{"formula": "tetragonal NiZr2", "sg": "I4/mcm, #140", "case": "-1.2% equibiaxial strain in (001)", "xc": "DFT (LDA)", "near-Fermi-level density of states (DOS, window half-width ≈ 0.2 eV) [states/eV per atom]": 0.933, "strain energy per atom [meV atom⁻¹]": 3.397, "average in-plane stress (tensile positive) [GPa]": -2.734}
{"formula": "orthorhombic Si4TaTi3", "sg": "Pmmm, #47", "case": "+1.6% equibiaxial strain in (001)", "xc": "DFT-r2SCAN", "near-Fermi-level density of states (DOS, window half-width ≈ 0.2 eV) [states/eV per atom]": 0.570, "strain energy per atom [meV atom⁻¹]": 3.703, "average in-plane stress (tensile positive) [GPa]": 2.638}
{"formula": "orthorhombic ordered Ta0.5Nb0.5N", "sg": "Pmma, #51", "case": "+1% uniaxial strain parallel to [010]", "xc": "DFT-r2SCAN", "near-Fermi-level density of states (DOS, window half-width ≈ 0.2 eV) [states/eV per atom]": 0.163, "strain energy per atom [meV atom⁻¹]": 1.695, "applied uniaxial stress (σ > 0 for tension) [GPa]": 5.185}
{"formula": "rhombohedral BiTe (bismuth monotelluride)", "sg": "R-3m, #166", "xc": "DFT-PBE", "near-Fermi-level density of states (DOS, window half-width ≈ 0.2 eV) [states/eV per atom]": 0.644}
{"formula": "L12 lanthanum tristannide", "sg": "Pm-3m, #221", "xc": "DFT-PBEsol", "remark": "doubtful", "near-Fermi-level density of states (DOS, window half-width ≈ 0.2 eV) [states/eV per atom]": 0.582}
{"formula": "hexagonal Pt2Si (diplatinum silicide)", "sg": "P-62m, #189", "case": "-3% equibiaxial strain in (0001)", "xc": "DFT-PBEsol", "near-Fermi-level density of states (DOS, window half-width ≈ 0.2 eV) [states/eV per atom]": 0.221, "strain energy per atom [meV atom⁻¹]": 18.28, "average in-plane stress (tensile positive) [GPa]": -7.182}
{"formula": "tetragonal RuSn2", "sg": "I4/mcm, #140", "case": "at a pressure of 10 GPa", "xc": "WC", "near-Fermi-level density of states (DOS, window half-width ≈ 0.2 eV) [states/eV per atom]": 0.603}
{"formula": "In2Al5", "sg": "C2/m", "xc": "DFT (LDA)", "near-Fermi-level density of states (DOS, window half-width ≈ 0.2 eV) [states/eV per atom]": 0.397}
{"formula": "orthorhombic Co5Re3", "sg": "Pmm2, #25", "xc": "DFT-PBEsol", "near-Fermi-level density of states (DOS, window half-width ≈ 0.2 eV) [states/eV per atom]": 0.996, "spin polarization P close to the Fermi level [%]": -22.29, "maximum spin magnetic moment on a single atom [μB]": 1.328}
{"formula": "rhombohedral AuSbSeTe", "sg": "R3m, #160", "xc": "LAK", "near-Fermi-level density of states (DOS, window half-width ≈ 0.2 eV) [states/eV per atom]": 0.312, "avg. Fermi velocity vF [10⁵ m/s]": 9.048}
{"formula": "B11 CuTi", "case": "-1.5% uniaxial strain parallel to [110]", "xc": "WC", "near-Fermi-level density of states (DOS, window half-width ≈ 0.2 eV) [states/eV per atom]": 0.616, "avg. Fermi velocity vF [10⁵ m/s]": 3.882}
{"formula": "monoclinic Cu5PdSn2", "sg": "Pm, #6", "case": "-0.5% uniaxial strain parallel to [100]", "xc": "DFT-PBEsol", "near-Fermi-level density of states (DOS, window half-width ≈ 0.2 eV) [states/eV per atom]": 0.307, "strain energy per atom [meV atom⁻¹]": 0.102, "applied uniaxial stress (σ > 0 for tension) [GPa]": -0.599}
{"formula": "tetragonal CoFeLi2P2", "sg": "P-4m2, #115", "case": "-0.5% equibiaxial strain in (001)", "xc": "DFT-PBEsol", "remark": "doubtful: the average over energy may be far from the value at the Fermi level itself, and can even change the other way", "near-Fermi-level density of states (DOS, window half-width ≈ 0.2 eV) [states/eV per atom]": 0.236}
{"formula": "tetragonal Ge2N4SiSn", "sg": "I-4, #82", "xc": "DFT-r2SCAN", "remark": "doubtful", "near-Fermi-level density of states (DOS, window half-width ≈ 0.2 eV) [states/eV per atom]": 0.135}
{"formula": "VPt3", "sg": "Pm-3m", "xc": "DFT (LDA)", "near-Fermi-level density of states (DOS, window half-width ≈ 0.2 eV) [states/eV per atom]": 1.081, "avg. Fermi velocity vF [10⁵ m/s]": 2.687, "spin polarization P close to the Fermi level [%]": 72.77, "maximum spin magnetic moment on a single atom [μB]": 1.336, "expt.": "VPt3 (phase not stated): ordered moment 1 μB (for V, 1.7 K, atomically ordered)"}
{"formula": "tetragonal CaLaSn6", "sg": "P4/mmm, #123", "xc": "DFT-PBEsol", "near-Fermi-level density of states (DOS, window half-width ≈ 0.2 eV) [states/eV per atom]": 0.468}
{"formula": "hexagonal HfMoN2", "sg": "P-6m2, #187", "case": "at a pressure of 6 GPa", "xc": "LAK", "near-Fermi-level density of states (DOS, window half-width ≈ 0.2 eV) [states/eV per atom]": 0.221, "avg. Fermi velocity vF [10⁵ m/s]": 2.107}
{"formula": "Sr2Zr2TeSe5", "sg": "Amm2", "xc": "DFT-PBE", "remark": "doubtful", "near-Fermi-level density of states (DOS, window half-width ≈ 0.2 eV) [states/eV per atom]": 0.207}
{"formula": "LiYCu4", "sg": "F-43m", "case": "-0.75% uniaxial strain along [110]", "xc": "DFT-PBEsol", "near-Fermi-level density of states (DOS, window half-width ≈ 0.2 eV) [states/eV per atom]": 0.609, "strain energy per atom [meV atom⁻¹]": 0.153, "applied uniaxial stress (σ > 0 for tension) [GPa]": -0.565}
{"formula": "Pt3PdGeSi3", "sg": "Pm", "xc": "SCAN", "near-Fermi-level density of states (DOS, window half-width ≈ 0.2 eV) [states/eV per atom]": 0.223}
{"formula": "tetragonal Co2Si (dicobalt silicide)", "sg": "I4/mmm, #139", "case": "fixed Pt2Si cell", "xc": "RPBE", "near-Fermi-level density of states (DOS, window half-width ≈ 0.2 eV) [states/eV per atom]": 1.902, "avg. Fermi velocity vF [10⁵ m/s]": 2.144, "spin polarization P close to the Fermi level [%]": -74.28, "maximum spin magnetic moment on a single atom [μB]": 0.905}
{"formula": "rhombohedral ReSTe", "sg": "R3m, #160", "xc": "r2SCAN+rVV10", "near-Fermi-level density of states (DOS, window half-width ≈ 0.2 eV) [states/eV per atom]": 0.716, "avg. Fermi velocity vF [10⁵ m/s]": 3.359}
{"formula": "CsCl-type SiRu", "sg": "Pm-3m", "case": "+1.6% biaxial strain in the (001) plane, other dimensions held", "xc": "DFT-PBEsol", "near-Fermi-level density of states (DOS, window half-width ≈ 0.2 eV) [states/eV per atom]": 0.126, "strain energy per atom [meV atom⁻¹]": 12.77, "average in-plane stress (tensile positive) [GPa]": 10.03}
{"formula": "ε-tantalum nitride", "sg": "P-62m, #189", "case": "(0001)-plane biaxial strain: +3%, cell clamped out of plane", "xc": "DFT-r2SCAN", "near-Fermi-level density of states (DOS, window half-width ≈ 0.2 eV) [states/eV per atom]": 0.092}
{"formula": "monoclinic Ni3Sb2Sn2", "sg": "C2/m, #12", "xc": "optB88-vdW", "near-Fermi-level density of states (DOS, window half-width ≈ 0.2 eV) [states/eV per atom]": 0.459}
{"formula": "monoclinic Mo3TaW2", "sg": "Pm, #6", "case": "+0.75% uniaxial strain parallel to [100]", "xc": "DFT-PBE", "near-Fermi-level density of states (DOS, window half-width ≈ 0.2 eV) [states/eV per atom]": 0.447}
{"formula": "cubic BiLi2", "sg": "Fd-3m, #227", "xc": "DFT-PBEsol", "near-Fermi-level density of states (DOS, window half-width ≈ 0.2 eV) [states/eV per atom]": 0.525}
{"formula": "tetragonal AgLiNd2Sb4", "sg": "P-4m2, #115", "xc": "DFT-PBE", "remark": "doubtful", "near-Fermi-level density of states (DOS, window half-width ≈ 0.2 eV) [states/eV per atom]": 0.868, "spin polarization P close to the Fermi level [%]": 54.08}
{"formula": "tetragonal O6TiWYb", "sg": "P4mm, #99", "case": "fixed YbSnWO6 cell", "xc": "DFT-r2SCAN", "near-Fermi-level density of states (DOS, window half-width ≈ 0.2 eV) [states/eV per atom]": 0.745}
{"formula": "trigonal As2MnNi", "sg": "P-3m1, #164", "case": "-1.2% equibiaxial strain in (0001)", "xc": "DFT-PBE", "remark": "not the ground state", "near-Fermi-level density of states (DOS, window half-width ≈ 0.2 eV) [states/eV per atom]": 0.557, "avg. Fermi velocity vF [10⁵ m/s]": 4.821, "spin polarization P close to the Fermi level [%]": -23.88, "maximum spin magnetic moment on a single atom [μB]": 2.483, "strain energy per atom [meV atom⁻¹]": 1.753, "average in-plane stress (tensile positive) [GPa]": -1.646}
{"formula": "Cr2ZrCN2", "sg": "I4mm", "case": "-1.2% biaxial strain in the (001) plane", "xc": "WC", "near-Fermi-level density of states (DOS, window half-width ≈ 0.2 eV) [states/eV per atom]": 0.572, "spin polarization P close to the Fermi level [%]": 51.34, "maximum spin magnetic moment on a single atom [μB]": 2.547}
{"formula": "trigonal CGeSiSn", "sg": "P3m1, #156", "case": "(0001)-plane biaxial strain: -3%, cell clamped out of plane", "xc": "optB88-vdW", "near-Fermi-level density of states (DOS, window half-width ≈ 0.2 eV) [states/eV per atom]": 0.053, "strain energy per atom [meV atom⁻¹]": 26.49, "average in-plane stress (tensile positive) [GPa]": -7.838}